DFT results

Calculations on tetragonal Sr2MgZn (No. 123) (shear strain of +1.12% between the [100] and [001] directions) with r2SCAN meta-GGA (remark: without LO-TO splitting) yield a highest phonon wavenumber at q = 0 (without LO–TO splitting) of 166 cm-1.